As2 Ga2 In2 P1 Sb1 in Cmm2 | HSE06 | calculated energy band gap: 0.51 eV
N1 Pd1 Ti2 in R-3m | HSE12+SOC | calculated energy band gap: 0.00 eV
O1 Rb2 Se2 Zn2 in C2/m | DD-RSH-CAM | calculated energy band gap: 4.05 eV
Ba3 Se2 Te1 in P-3m1 | r²SCAN | calculated energy band gap: 2.06 eV
Li2LaS3 in P-3m1 | HSE06 | calculated energy band gap: 0.00 eV
Al2O3 in R3m | r²SCAN | calculated energy band gap: 5.08 eV; vs measured: Al2O3 (α, R-3c): band gap = 8.8 eV (direct)
Al1 Hg1 Ir1 Ti1 in F-43m | r2SCAN+D3(BJ)-ATM | calculated energy band gap: 0.00 eV
Ag1 Cs2 I1 in R3m | HSE06 | calculated energy band gap: 1.93 eV
Ba4 Se8 Si1 Sn1 in Pm, at the lattice parameters of Ba4SnSiS8 | PBEsol | calculated energy band gap: 1.10 eV
Ge1 S4 Si3 Ta4 in I-42m | rVV10 | calculated energy band gap: 0.00 eV
Ca1 Sn2 in P-3m1 | HSE06 | calculated energy band gap: 0.00 eV
As2 Au3 H3 La3 Sb1 in R3 | HSE06 | calculated energy band gap: 0.69 eV